DFT results

- PdFeV2(110) (space group P4/mmm), 7.6 Å film: GGA-PBEsol (remark: doubtful) work function 4.57 eV
- wurtzite beryllium telluride (space group P6_3mc), Bi atom occupying a Te lattice site, 1 in 18: GGA-PBEsol lattice constant a 3.940 Å, lattice constant c 6.556 Å, mean distance from the doped site to its 4 nearest neighbours 2.474 Å, change in volume per atom 0.178 %
- In2GeSiO7 (space group Cm), neutral O vacancy (site 4 of 5), 33-atom cell: GGA-PBEsol mean outward shift of the defect site's first shell of neighbours -0.147 Å, largest shift of a host atom 0.201 Å
- PtCoGeSi (space group P2_1): MACE-MPA-0 (machine-learned potential) (remark: without LO-TO splitting) top optical phonon 363 cm⁻¹
- ThCr2Si2-type BaPd2As2 (space group I4/mmm), (100) surface, 4.5 Å film: SevenNet-l3i5 (machine-learned potential) surface energy 0.39 J/m²
- RuFe2Co3 (space group P4/mmm): r²SCAN net moment 2.11 μB per atom
- Al6As4BiSb (space group C222): GGA-PBE energy of formation -0.32 eV per atom
- LiLaSb2 (space group P4/nmm), (100) surface, 6.5 Å film: GGA-PBEsol mean distance to the nearest neighbour 2.884 Å, distance between the film's outermost nuclei 4.512 Å, shortest distance between two atoms 2.624 Å
- NiCoHfSi2(010) (space group C2/m), 5.5 Å film: r²SCAN+rVV10 (remark: doubtful: it includes the strain energy of another functional's geometry) surface energy 2.82 J/m²
- Ta2SeS3, sheet: GGA-PBEsol (remark: doubtful: the cell and its end members may not have kept one structure) energy of mixing from TaS2 and TaSe2 as such sheets -3.099 meV/atom
- zinc-blende GaBi (space group F-43m), (110) surface, 6.7 Å film: GGA-PBEsol mean distance to the nearest neighbour 2.736 Å, distance between the film's outermost nuclei 5.004 Å, shortest distance between two atoms 2.732 Å
- ordered Na0.5Li1.5S (space group Fd-3m), neutral native S interstitial, 24-atom cell, from the pure elements: DFT-LDA defect formation energy 2.35 eV